Calculated properties

ThIrSi3 (space group I4mm, no. 107) by r²SCAN -> real part of the dielectric constant at a wavelength of 633 nm 10, imaginary part of the relative permittivity at 633 nm 22